With TM, we obtain for BiFeO3 (Pm) (remark: not the ground state) a net moment of 1.0 μB per atom. As measured, BiFeO3 (perovskite) has a saturation moment per atom of 0.01 μB (in a saturating field, 5 K, weak ferromagnetism of canted antiferromagnet, epitaxial film, SQUID magnetometry).
Calculations on the rubidium manganese bromide Rb₂MnBr₄ (I4/mmm) with DFT-HSE06 (remark: not the ground state) yield a net moment of 0.7 μB per atom.
Calculations on the vanadium indium fluoride VInF₃ (Pm3̄m) (-3% (111) biaxial strain, out-of-plane dimension fixed) with PBE0 yield a net moment of 0.0 μB per atom.
Calculations on ZnCrP₂O₇ (P1) with HISS yield a net moment of 0.4 μB per atom.
Calculations on Mn₃FeAl₄ intermetallic (P4/mmm) (+3% (110) biaxial strain, out-of-plane dimension fixed) with DFT-PBEsol yield a net moment of 0.8 μB per atom.
Calculations on NbAg₂Cu intermetallic (P4/mmm) (keeping the NbRu₂Cu lattice) with DFT-PBEsol yield a net moment of 0.3 μB per atom.
Calculations on the barium copper oxide BaCu₃O₄ (Cmmm) ((010) in-plane biaxial strain of +1%) with DFT-r2SCAN yield a net moment of 0.1 μB per atom.
With MS-B86bl, we obtain for Ti2Ru (P-3m1) a net moment of 0.4 μB per atom.
With LDA+U+SOC, we obtain for Nd₂Ni₂Ga intermetallic (Immm) a net moment of 1.2 μB per atom.
Calculations on VMnGa₂ intermetallic (F4̄3m) (keeping the VMnAl₂ lattice) with DFT-PBEsol yield a net moment of 0.0 μB per atom.
Calculations on the magnesium vanadium oxide Mg₄VO₅ (I4/m) with LDA+SOC (remark: not the ground state) yield a net moment of 0.3 μB per atom.
With DFT (LDA), we obtain for NiCu intermetallic (I4₁/amd) (keeping the AuCu lattice) a net moment of 0.2 μB per atom.